Ce2Te4O11 (C2/c); r2SCAN+U; mean Bader basin volume (Ce) 17.0 Å³; mean Bader basin volume (Te) 18.4 Å³; mean Bader basin volume (O) 14.6 Å³